Formula; Symmetry; Method; Formation energy per atom [eV per atom]; observed
Ho2O2CN2; P-3m1, #164; r²SCAN; -2.4; -
IrSc6P2; P-62m, #189; r²SCAN; -1.0; -
Zn5Ag7; C2/m, #12; r²SCAN; 0.0; -
Fr4CuSi2O7; P-1; r²SCAN; -2.2; -
YSrNaCl6; P-31c, #163; r²SCAN+rVV10; -2.6; -
D022 TiAl3; I4/mmm; r²SCAN; -0.4; formation enthalpy -149.6 kJ/mol (from fcc Al and alpha-Ti)
CrMn2Na3Se6; C2/m, #12; r²SCAN; -1.0; -
TlLiKCl3; P2_1/m, #11; r²SCAN+rVV10; -1.8; -
NpMg2LiO6; R3, #146; r²SCAN; -2.7; -
Ga5Co6Sc; Cmmm, #65; r²SCAN; -0.2; -
AlNi5Fe2; I4/mmm, #139; r²SCAN; -0.2; -
OsLi7O6; P1, #1; r²SCAN; -1.9; -
V2AgBr6; P-31m, #162; r²SCAN+U+rVV10; -0.9; -
Ce2WC2; P42/mnm; r²SCAN; -0.3; -
Ga2InCu; Cmcm, #63; r²SCAN; 0.0; -
Ag6PtBa12; R-3, #148; r²SCAN; -0.2; -
Pd2La4N; C2/m, #12; r²SCAN; -0.9; -
La4CoZn; P-1; r²SCAN; -0.1; -
xilingolite (Bi2Pb3S6); -; r²SCAN+rVV10; -0.6; -
V2UAg2Se6; C2/m, #12; r²SCAN; -0.9; -
PuAl2Ba3O8; P-3m1, #164; r²SCAN+U; -3.3; -
SnPd5Mg2; Pbam, #55; r²SCAN; -0.7; -
CaAgPuCl6; P-31c; r²SCAN+rVV10; -2.1; -
Pt4Pd3Rh; Immm, #71; r²SCAN; 0.0; -